r2SCAN meta-GGA run on Pr3Si2S8I [No. 15], at a temperature of 600 K finished: ω at 50% κph accumulation = 33 1/cm, ω at 90% κph accumulation = 128 1/cm
r2SCAN meta-GGA run on Cu2OCl2 [Fddd], at 600 K finished: ω at 50% κph accumulation = 47 1/cm, ω at 90% κph accumulation = 181 1/cm
r2SCAN meta-GGA run on Y2CuZnAs2O2 [P-4m2], at 600 K finished: ω at 50% κph accumulation = 92 1/cm, ω at 90% κph accumulation = 463 1/cm
r2SCAN meta-GGA run on La3LuBeS7 [No. 173], at a temperature of 300 K finished: ω at 50% κph accumulation = 35 1/cm, ω at 90% κph accumulation = 109 1/cm
r2SCAN meta-GGA run on ordered inverse spinel MgIn2O4 [No. 91], at a temperature of 300 K finished: ω at 50% κph accumulation = 51 1/cm, ω at 90% κph accumulation = 96 1/cm
r2SCAN meta-GGA run on Sm3(BO3)S3 [P-1], at 600 K finished: ω at 50% κph accumulation = 46 1/cm, ω at 90% κph accumulation = 118 1/cm
r2SCAN meta-GGA run on BaZnBe2(BO3)2F2 [No. 147], at a temperature of 600 K finished: ω at 50% κph accumulation = 95 1/cm, ω at 90% κph accumulation = 632 1/cm
r2SCAN meta-GGA run on BaSr3Zr4O12 [No. 6], at a temperature of 300 K finished: ω at 50% κph accumulation = 66 1/cm, ω at 90% κph accumulation = 307 1/cm